Calculated properties

GGA-PBEsol run on GB diffusion of H in the Σ5 (210)[001] symmetric tilt GB of fcc Ir (remark: the same calculation in r2SCAN missed its lab check) finished: migration barrier of the interstitial H (along [001]) = 0.52 eV, migration barrier of the interstitial H (along [1-20]) = 0.60 eV
RPBE run on diffusion of hydrogen in bulk copper (remark: the same calculation in r2SCAN missed its lab check) finished: migration barrier of the interstitial H = 0.31 eV
r2SCAN meta-GGA run on H diffusion along the coincidence interface of Ir(111) with Ti-terminated TiN(111), matched at 16:13 surface cells, rotated by 13.9°, TiN strained by 0.8% and 0.8% (remark: this method missed its lab check; an idealized interface) finished: migration barrier of the interstitial H (along [-101]) = 0.46 eV, migration barrier of the interstitial H (along [1-21]) = 0.46 eV